MgHg$_2$SSe$_2$ (P3m1) / HSE06 / mean electron mass 0.07 electron masses
Ga$_2$Cu$_2$ScY (P$\bar{3}$m1), pressure: 3 GPa / vdW-DF3-opt1 / density of states within about 0.2 eV of the Fermi level 0.490 states/eV per atom
CuAuNa$_2$Se$_2$ (C2/m) / LDA (remark: doubtful: the gap is so narrow that the bands may be inverted) / mean electron mass 0.26 electron masses
In$_2$TeS (Pmn2$_1$), ε_[001] = -1%, uniaxial / r2SCAN+D4 / theoretical smallest direct gap 1.591 eV
AgCu (P63/mmc) / SCAN / volume 16.2 Å³ per atom
InSc$_3$YN$_5$ (Imm2) / r2SCAN / lowest optical phonon at the zone centre (negative if imaginary) 104.2 cm⁻¹ / mean lattice thermal conductivity at 300 K 9.107 W/(m K) / mean lattice thermal conductivity at 300 K with a single isotope of each element 9.110 W/(m K)
Ge5Si (P3m1), +1.6% uniaxial strain along [0001], other dimensions held / GFN1-xTB (tight binding) / energy relative to the unstrained cell 2.364 meV/atom / uniaxial stress, positive in tension 1.939 GPa
Pt$_3$Ge$_2$ (Cmcm) / WC / density of states within about 0.4 eV of the Fermi level 0.391 states/eV per atom
CdBa$_2$Se$_2$F$_2$ (P$\bar{4}$m2) / PBEsol (remark: without LO-TO splitting) / top optical phonon 279 cm⁻¹
K5CuO4 (C2/m) / r2SCAN-L (remark: doubtful) / hole mass (harmonic mean over directions) 4.005 m_e
PdCsRbC$_2$ (P3m1) / vdW-DF-cx / energy of formation -0.01 eV per atom
Mn$_6$Ta$_3$ZrHf$_2$ (Cmmm) / r2SCAN / mean distance from Zr to its 8 nearest neighbours 2.733 Å
Tl3SeCl (C2/m), on the lattice of Tl3SCl / r2SCAN / theoretical band gap 0.31 eV
rock-salt calcium telluride (Fm$\bar{3}$m), under biaxial strain of -2.4% in the (001) plane / PBEsol / density 4.644 g/cm³ / mean distance to the nearest neighbour 3.074 Å / shortest distance from Te to its first shell of neighbours 3.074 Å / longest distance from Te to its first shell of neighbours 3.172 Å / strain normal to the (001) plane 0.711 % [measured: unstrained CaTe (B1, Fm-3m): density = 4.33 g/cm³]
W3VSi2C6 (P3m1), at 2.5 GPa / PET-MAD-S 1.6 (machine-learned potential) (remark: without LO-TO splitting) / top optical phonon 812 cm⁻¹
ScGeSe$_3$ (Cmc2$_1$), under biaxial strain of +0.5% in the (010) plane / rVV10 (remark: without LO-TO splitting) / top optical phonon 255 cm⁻¹
Ga$_2$Ru (P4/mmm) / HSE06 / bulk modulus 148 GPa
AlGaIn3N5 (Cm), at 4 GPa / r2SCAN / volume 13.2 Å³ per atom
Mg$_3$YCa$_2$ (P4/mmm) / optB88-vdW / volume 29.2 Å³ per atom
LiLuOS (P4/nmm) / optB88-vdW / theoretical band gap 2.94 eV
SnNbZr (I4/mmm), under biaxial strain of +1% in the (110) plane / MACE-MPA-0 (machine-learned potential) / lowest optical phonon at the zone centre (negative if imaginary) 74.83 cm⁻¹
Co$_2$IrNb (P4/mmm), under biaxial strain of -1.6% in the (110) plane / HSEsol / theoretical band gap 0.00 eV
CsHF (C2/m), +1.5% uniaxial strain along [100] / PET-OMAD-S (machine-learned potential) / volume 22.8 Å³ per atom
LaSeO$_3$F (P$\bar{1}$) / r2SCAN / lowest optical phonon at the zone centre (negative if imaginary) 35.67 cm⁻¹ / mean electronic relative permittivity 2.782 / long-wavelength refractive index (mean over directions) 1.668
Ba$_4$Sb$_3$AsO$_{14}$ (C2/m) / PBEsol / bulk modulus 134 GPa
Mg2YRu2 (I4/mmm) / PBEsol / lowest optical phonon at the zone centre (negative if imaginary) 76.88 cm⁻¹
Cu$_2$LuLaO$_2$Se$_2$ (P4mm), under biaxial strain of -2% in the (100) plane / r2SCAN / energy relative to the unstrained cell 7.487 meV/atom / mean in-plane stress, positive in tension -3.633 GPa
Al$_3$Cu$_2$NiZrY$_2$ (Amm2) / PBEsol / elastic Debye temperature 333.0 K
AlHf$_2$Zr$_3$C$_2$ (P3m1) / SevenNet-0 (machine-learned potential) / bulk modulus 119 GPa
NbMg$_4$PN$_6$ (Cm), lattice parameters set to Mg$_4$AsPN$_6$ values / r2SCAN (remark: without LO-TO splitting) / top optical phonon 976 cm⁻¹
AlGa$_2$InAs$_2$P$_2$ (P2) / PBEsol+D3(BJ) / energy of mixing from InGa2AlP4 and InGa2AlAs4 in the P-42m structure 6.721 meV/atom
YAuS2 (P2/m) / PBEsol (remark: doubtful) / mean electronic relative permittivity 9.915 / long-wavelength refractive index (mean over directions) 3.149